Computed values

Formula	Space group	System	Theory	Remark	Result
I41/amd TiO2 (anatase) as a freestanding (001) slab 8 cation layers thick	-	bare surfaces	one-shot HSE06 on r²SCAN+rVV10 orbitals and geometries	not checked against measurements	surface energy σ (mean of both faces) 1.08 J/m²
O vacancy holding one H in amorphous In-Ga-Sn-Zn oxide (In:Ga:Sn:Zn = 2:1:1:2)	-	H attached to both Zn (1.88 Å) and Sn (1.88 Å), 2.76 Å from the closest O, charge state q = -1	r2SCAN	a learned potential made the glass; this method's wavenumbers just missed their lab check	maximum harmonic vibrational wavenumber of H 1354 cm^-1; Bader charge on H -0.49 e
Zn-Ti co-doped wurtzite GaN with 8.33% Zn and 8.33% Ti on the cation sites	-	(0001) film, biaxial strain ε = 0%, one Ga40Zn4Ti4N48 quasirandom cell, no domain walls	PBEsol	the same calculation in r2SCAN+rVV10 missed its lab check	d33,eff of a clamped film along the film normal 2.57 pm/V
bare C54-phase TiSi2(001)	-	reaction [C5H7O2]* + Ru(tmm)(CO)3 → [C5H7O2]Ru(tmm)(CO)2* + CO (Ru(tmm)(CO)3 = tricarbonyl(trimethylenemethane)ruthenium) at a full inhibitor layer of acetylacetone (enol) (bound by Hacac → C5H7O2* + H*; 2.6 per nm²), at a gas pressure of 10 Pa, in a 1.57 nm² simulation cell	transition-state theory on rev-vdW-DF2//r²SCAN+rVV10	not checked against measurements; a higher saddle may lie on the way; from a constrained structure, not a true saddle; the slab has a lower form; with estimated vibrations	log₁₀ of the net reaction rate per surface site (s⁻¹) at 150 °C, side reactions ignored -30.0; log₁₀ of the net reaction rate per surface site (s⁻¹) at 250 °C, side reactions ignored -24.7; log₁₀ of the net reaction rate per surface site (s⁻¹) at 350 °C, side reactions ignored -21.1
rhombohedral MoS2	-	Ta interstitial (Ta_i)	r²SCAN+rVV10 with HSE06 band edges	a lower state may be missing; spin-orbit coupling matters here, and is left out; less sure for a partly filled d or f shell; an unsure finite-size correction; a charge may not be stable	(3+/2+) triple donor level above the valence band 0.41 eV; (3+/2+) triple donor level below the conduction band 1.02 eV
acetylacetone (enol) adsorbed on bare α-MoO3(010)	-	coverage 0.77 per nm², intact	rev-vdW-DF2//r²SCAN+rVV10	-	electronic adsorption energy ΔE_ads, exothermic negative -0.33 eV
gaseous [BFCl2]2	-	-	PBE0-D3(BJ)	-	R(B-F), central atom-ligand 1.309 Å; R(B-Cl), central atom-ligand 1.744 Å; intrinsic atomic orbital partial charge on the central boron 0.46 e; central-atom B charge from Bader charge analysis 2.23 e; distance between the two central atoms 3.791 Å
the gas-phase dissociation CF3CF2CHF2 → C2F5 + CHF2	-	parent molecule: 1,1,1,2,2,3,3-heptafluoropropane	ωB97M-V//ωB97X-D3(BJ)	not checked against measurements	bond dissociation energy (BDE) at 0 K 3.94 eV
the transition state for diffusion of O into the Al-terminated θ-CuAl2(001) surface	-	1.4 O atoms/nm², between its most stable site on the surface and that up to 2.15 Å deep	rev-vdW-DF2	-	largest shift in a host atom's position 0.88 Å; host-lattice distortion energy E_dist 0.79 eV
O vacancy at the 180° domain wall on (010) in polar orthorhombic (Pca2₁) HfO2	-	with the tetragonal pattern reversed and the polar layers in register, which is locally Pbca, charge +2, defect at (0.25, 0.75, 0.25) of the non-polar parent's cell, 3-fold O site, one defect per 53 Å² of wall, wall moving with oxygen staying in its cation tetrahedron	r²SCAN+rVV10	not checked against measurements	total barrier to moving the same area of domain wall with no defect present 2.124 eV
wurtzite AlN	P63mc	interstitial Mg, charge +2	r2SCAN	-	on-site force constant of Mg along the softest direction 16.5 eV/Å²; intermediate principal on-site spring constant k_mid of magnesium 22.8 eV/Å²; Mg self-force constant along the stiffest principal axis 22.8 eV/Å²
decomposition of surface-bound Rh(C2H5)(CO)2 to surface-bound Rh(C2H4)(CO)2 and hydrogen adatom on Rh(111)	-	-	optB88-vdW//rev-vdW-DF2	the same calculation in rev-vdW-DF2 missed its lab check; further bonds break past the saddle	barrier height from the adsorbed reactant to the transition state 0.37 eV
Si(111) with every top Si atom bearing a single H	-	etch step (*Si)3SiH + HBr(g) → (*Si)2SiHBr + *SiH (HBr breaking the Si-Si back bond), A = 1.15 nm² per surface cell	r²SCAN+rVV10	-	zero-point correction to the activation barrier from the adsorbed state -0.03 eV; zero-point vibrational energy correction to the TS energy, with separated reactants as the zero of energy -0.01 eV; zero-point correction to the adsorption energy before reaction 0.02 eV; ΔZPE of reaction (separated reactants → product) 0.08 eV
AlF3 adsorbed on the Al-terminated RuAl(100) surface	-	-	rev-vdW-DF2	this method missed its lab check	adsorbate binding energy (negative = attractive) -2.72 eV; E_form (ref. Al(s), HF(g), H2(g)) -6.44 eV
InGaZnO4 (amorphous)	-	O atom (bonded to 2 In and 1 Ga; 3.08 Å from the defect) at interstitial H (charge -1; as H on metal; nearest metals Zn at 1.7 Å, Ga at 1.7 Å, Ga at 3.1 Å, In at 3.4 Å and In at 3.4 Å)	HSE06 on r²SCAN geometries	such values missed their lab check; a learned potential made the glass; usually not the lowest form at this charge; includes a lasting rearrangement of the glass	C_Q(¹⁷O) 6.06 MHz
Mg-Zr co-doped wurtzite GaN with 16.7% Mg and 16.7% Zr on the cation sites	-	σ = 0, monodomain, single SQS configuration, Ga32Mg8Zr8N48	r2SCAN	not checked against measurements	piezoelectric tensor element e33 1.71 C/m²; piezoelectric tensor element e31 -0.49 C/m²; piezoelectric tensor element e15 -0.26 C/m²; thin-film piezoelectric stress constant e31,f (clamped) -1.24 C/m²
amorphous indium-gallium oxide (1:1 In:Ga)	-	Ga atom (bonded to 4 O; 2.70 Å from the defect) at an O vacancy (charge +2; the missing O was bonded to 1 In and 2 Ga; nearest metals In at 2.1 Å, Ga at 2.2 Å, Ga at 2.3 Å, Ga at 2.7 Å and Ga at 3.2 Å)	HSE06 on r²SCAN geometries	such values missed their lab check; a learned potential made the glass; includes a lasting rearrangement of the glass	C_Q (e²qQ/h) of ⁷¹Ga 21.2 MHz
CoSi2	Fm-3m, no. 225	CaF2-type, uniaxial tensile stress along [100] superimposed on a fixed hydrostatic pressure of 8 GPa, other stresses relaxed, stress and strain measured from the pressurized state	RPBE	-	tensile stress (true) at 1% extension 1.29 GPa; tensile stress (true) at 2.5% extension 3.00 GPa; tensile stress (true) at 5% extension 5.60 GPa; tensile stress (true) at 7.5% extension 8.07 GPa; tensile stress (true) at 10% extension 10.3 GPa; tensile stress (true) at 12.5% extension 12.4 GPa
the gas-phase reaction Ti(MeCp)Cl3 → Ti(MeCp)Cl2 + Cl	-	-	a collision-limit estimate on r²SCAN-D4//PBE0-D3(BJ)	not checked against measurements	log10 of an upper bound on the high-pressure rate constant in s⁻¹ at 200 °C -24.2; log10 of an upper bound on the high-pressure rate constant in s⁻¹ at 300 °C -16.9; log10 of an upper bound on the high-pressure rate constant in s⁻¹ at 400 °C -11.8
S substituting for Si at the (112)[1-10] symmetric tilt grain boundary in C11b MoSi2	-	2.44 solute atoms per nm²	r²SCAN + Landauer transport	this method missed its lab check on pure metals' clean boundaries; the functionals differ widely on the added resistance; may not be converged; sensitive to the cell, as the crystal has few channels	solute contribution to the specific grain boundary resistance -0.5 fΩ m²; resistance-area product 14.3 fΩ m²; average probability of electron reflection 65.0 %; Landauer conductance per unit area 0.04547 ×10¹⁵ S/m²
one V atom on a free-standing h-BN monolayer with a four-atom vacancy (one N atom plus its three nearest neighbors removed)	-	-	r²SCAN+rVV10	this method missed its lab check	adsorption energy at the most stable site, relative to the isolated atom (positive = bound) 10.08 eV; energy change on moving one V atom from the bulk to its most stable site -5.17 eV; lowest-energy-site energy with respect to an adatom on the pristine monolayer -9.42 eV
F in place of one Al atom in the top plane of the Al(111) surface	-	F relaxes off the site	rev-vdW-DF2	this method missed its lab check on pure metals	substitution energy ΔE_sub (F source: HF gas minus 0.5 H2, Al sink: solid Al) -1.36 eV; energy change on moving the impurity to this site from an equivalent site 4.7 Å below the surface -1.39 eV
(100) surface of Si0.5Ge0.5 with each dimer capped by OH at silicon and H at germanium, the groups alternating sides along the row	-	surface O atom (bonded to Si, and to Mo of the adsorbate; level with the adsorbate-free surface's top heavy atom) beside the adsorbed product of the step O-H* + MoO2Cl2 → O-MoO2Cl* + HCl, θ = 0.82 nm⁻²	r²SCAN+rVV10	one random arrangement of the alloy; the product may have lower forms	bond distance R(O–Si) 1.69 Å; surface–adsorbate O–Mo bond length 1.83 Å
pristine W(110)	-	reaction Zr(NMe2)4 → Zr(NMe2)3* + NMe2* (Zr(NMe2)4 = tetrakis(dimethylamido)zirconium) at a full inhibitor layer of acetylacetone (enol) (bound by Hacac → C5H7O2* + ½ H2; 2.7 per nm²), slab cell with a surface area of 1.48 nm²	optB88-vdW//r²SCAN+rVV10	not checked against measurements; from a constrained structure, not a true saddle; the inhibitors move aside, over an unknown barrier	transition-state energy relative to the separated reactants 1.41 eV; activation barrier relative to the adsorbed state 2.35 eV; shift of the transition-state energy by the inhibitor, inhibited less uninhibited surface, each at its best site 4.53 eV